Ca4LaB3O10 (Cm), at 7.5 GPa / DFT-HSE06 / computed minimum direct band gap 6.408 eV
In2GaP2Sb (I-4m2), at 2 GPa / evGW0@r²SCAN / computed minimum direct band gap 1.031 eV
Al2BPAs2 (P3m1), biaxially strained by -0.5% in the (0001) plane / DFT-HSE06 / computed minimum direct band gap 1.160 eV
BeSiSb2 (I-42d) / GW (G0W0@r²SCAN) / computed minimum direct band gap 1.394 eV
Mg3ZnO4 (Pmm2), at 8 GPa / DFT-HSE06 / computed minimum direct band gap 4.849 eV
Sr2TlInBr5Cl (P1) / evGW@r²SCAN / computed minimum direct band gap 6.157 eV
BaPtSe6 (P-1) / TASK / computed minimum direct band gap 1.135 eV
InAl7As5P3 (R3m) / DFT-HSE06 / computed minimum direct band gap 2.061 eV